Simulation summary

formula  space group  case  theory  remark  phonon thermal conductivity at 300 K and a defect density of 1 × 10²¹ cm⁻³ [W m⁻¹ K⁻¹]
4H-SiC  P63mc  interstitial Zn, 4H polytype, charge +2, no free-carrier scattering, averaged over directions  PBEsol (partly with r2SCAN force constants) + T-matrix and Boltzmann transport  the same calculation in r2SCAN missed its lab check on dopants that give free carriers; the defect's scattering is probably a little low; rough, as it's largely extrapolated to long waves  62.9